First-principles data

At the r²SCAN+rVV10 level, the (111) surface of cubic bixbyite Y2O3, initially clean, following adsorption of 3.1 HBr nm⁻² (simulation cell with a 1.94 nm² cross-section parallel to the surface) (remark: a rebuilt layer, which a real surface needn't reach) shows a Bader charge state (average net charge) of newly added H attached to 1 O of 0.58 e and a mean H-O bond length for added H bonded to 1 O of 0.963 angstrom.